r2SCAN predicts that an O atom (bonded to 1 In and 2 Ga; 3.16 Å from the defect) at an O vacancy with one H 2.7 Å away (charge -1; as H on metal; the missing O was bonded to 1 Ga and 2 Zn; the metals nearest to the vacant site are Ga at 1.4 Å, Zn at 1.8 Å, Ga at 2.9 Å, Zn at 3.4 Å and Ga at 3.7 Å) in low-density a-InGaZnO4 (ρ = 5.53 g/cm³) (remark: not checked against measurements; a learned potential made the glass; metals trap two of the electrons, and in HSE06 such forms are almost never as stable as charge +1; without the cell's charged background, about 0.2 eV higher per unit of positive charge; with the core hole its sign may differ) has an initial-state O 1s core-level binding energy shift relative to the O average in the defect-free film of 0.12 eV and an initial-state O 1s core-level binding energy shift relative to the same atom in the defect-free structure of -0.07 eV. PBE0-D3(BJ)/SMD//B3LYP-D4 predicts that the oxidation of the Ge–Si bond in GeH2(OH)-SiH3 (a cluster model of SiGe) by aqueous H2O2 in the presence of HF (3 additional explicit water molecules, 1 M preassociated etchant, stepwise oxidation) (remark: this method missed its lab check) has a relative Gibbs energy of the pre-reactive complex (25 °C, separated reactants as zero) of 11.6 kJ/mol, a ΔG(INT) vs. separated reactants (bond intact, 25 °C) of 26.2 kJ/mol, a Gibbs energy of the second transition state relative to the separated reactants (Ge-O forms, Si-O forms, Ge-Si breaks, O-O breaks and 2 H transfers, 25 °C) of 79.7 kJ/mol and a product-complex free energy at 25 °C, referenced to the free reactants of -423.6 kJ/mol. B3LYP-D4/C-PCM predicts that TS2 of the aqueous SiF3-NHSi(NH2)3 + H2O reaction assisted by H3PO4 (Si–N cleavage, cluster model of SiN_x) (3 further explicit waters, etchant at 1 mol/L, associative path; at this point: H transfer) has a Si(central)–N(leaving) bond length of 1.728 Å and an imaginary frequency magnitude of 479 cm-1. HSE06 predicts that H interstitial in 1:1:1 (In:Ga:Mg) amorphous In-Ga-Mg oxide (realization no. 3 of the 154-atom cell) (remark: a learned potential made the glass; the activation energy is too high, to judge by measurements on In-Ga-Zn oxides) has a percolation threshold energy for long-range hopping above the most stable site, charge state +1 of 1.52 eV. r2SCAN gives a boron-on-arsenic substitution in ordered In0.25Al0.75As (P-43m) (ordered alloy) a Bader charge on B for defect charge state q = -1 of -2.26 e and a Bader charge on B for defect charge state q = -2 of -2.44 e. HSE06 on r2SCAN geometries gives an H atom (neighbours Ga at 1.55 Å (which has 4 O); nearest O at 2.74 and 2.83 Å) at an O vacancy holding one H (charge +1; as H on metal; the missing O was bonded to 2 In and 1 Ga; nearest metals Ga at 1.9 Å, In at 2.7 Å, Ga at 3.0 Å, Ga at 3.2 Å and In at 3.2 Å) in amorphous InGaO_x (In/Ga = 1/2) (remark: such values missed their lab check, which had only other elements; a learned potential made the glass) a NQCC C_Q for ²H of 0.077 MHz and a ηQ of 0.02. r2SCAN+rVV10 predicts that the band of the Si-O stretch of OH bonded to Si (mixed with the motion of the slab's own bonds; one mode per cell) at the reacting site after the step O-H* + (O)2HfCl2* → (O)3HfCl* + HCl (earlier: HfCl4 binds at O-H and loses Cl as HCl, then the grafted group loses Cl as HCl to another O-H) on amorphous SiO2 surface carrying 4.1 × 10¹⁴ OH/cm² (computational cell 1.5 nm² in area) (remark: one small patch, and a learned potential made the glass; the product may have lower forms) has an assigned motion's contribution to the vibrational band of 77 %. LAK on r2SCAN geometries predicts that an In atom (bonded to 6 O; 3.75 Å from the defect) at an O vacancy holding one H (charge -1; as H on metal; the missing O was bonded to 2 In and 2 Zn; nearest metals In at 2.2 Å, In at 2.3 Å, Zn at 2.4 Å, Ga at 2.9 Å and Zn at 3.0 Å) in amorphous mixed oxide of indium, gallium and zinc in the atomic proportions 2:1:3 (remark: such values missed their lab check, which had only other elements; a learned potential made the glass; it may ionize in a larger cell; metals trap two of the electrons, and in HSE06 such forms are almost never as stable as charge +1; the sign means little, as η is near 1) has a C_Q(¹¹⁵In) of -211 MHz.